{"formula": "ZnInGaO4", "sg": "R3m, no. 160", "case": "Ce substitutional on Zn (Ce_Zn)", "xc": "HSE", "remark": "not checked against measurements", "free-to-bound emission linewidth at 300 K (hole capture in charge state +1) [eV]": 0.69}
{"formula": "ferroelectric LiNbO3", "sg": "R3c", "case": "Ti on Li's site", "xc": "HSE", "remark": "this method missed its lab check on levels", "free-to-bound emission linewidth at 300 K (hole capture in charge state +2) [eV]": 0.74}
{"formula": "α-Ga2O3", "sg": "R-3c, no. 167", "case": "W in an interstitial position (W_i)", "xc": "DD-RSH-CAM", "remark": "a lower state may be missing; an unsure finite-size correction; this method missed its lab check on levels", "luminescence band width at 300 K for capture of an electron by the defect with charge +6 [eV]": 0.76}
{"formula": "alpha-quartz GeO2", "sg": "P3121", "case": "Mg on Ge's site", "xc": "HSE", "luminescence band width at 300 K for capture of an electron by the defect with charge -1 [eV]": 0.74}
{"formula": "gamma-InSe", "sg": "R3m, no. 160", "case": "Ge substitutional on Se (Ge_Se), 3a site, CN = 3 (In), d_avg = 2.65 Å", "xc": "DD-RSH-CAM", "free-to-bound emission linewidth at 300 K (hole capture in charge state -1) [eV]": 0.26}
{"formula": "diamond cubic Si", "case": "substitutional Y (Y_Si)", "xc": "DD-RSH-CAM", "remark": "not converged with the cell's size; a charge may not be stable; this method missed its lab check on levels", "luminescence band width at 300 K for capture of an electron by the defect with charge 0 [eV]": 0.27}
{"formula": "zinc-blende AlAs", "case": "P substitutional on Al (P_Al)", "xc": "HSE", "free-to-bound emission linewidth at 300 K (hole capture in charge state 0) [eV]": 0.27}
{"formula": "CuAu-ordered GaAlAs2", "sg": "P-4m2", "case": "Au on Al's site, an ordered alloy", "xc": "HSE", "free-to-bound emission linewidth at 300 K (hole capture in charge state -2) [eV]": 0.19}